{"compound": "trigonal U₃As₂N₃", "space_group": "P3m1, trigonal", "method": "r²SCAN", "formation energy per atom [eV per atom]": -1.3}
{"compound": "trigonal MgBe₂As₂", "space_group": "P3̄m1, trigonal", "method": "r²SCAN", "formation energy per atom [eV per atom]": -0.4}
{"compound": "orthorhombic Mg₂Ag", "space_group": "Pnma, orthorhombic", "method": "GGA-PBE", "formation energy per atom [eV per atom]": -0.2}
{"compound": "Ba2CrRuO6", "space_group": "R-3m", "method": "r²SCAN", "largest local moment [μB]": 2.17, "magnetisation μ0M [T]": 0.00, "E(lowest non-FM order) − E(FM) [meV per magnetic atom]": -340}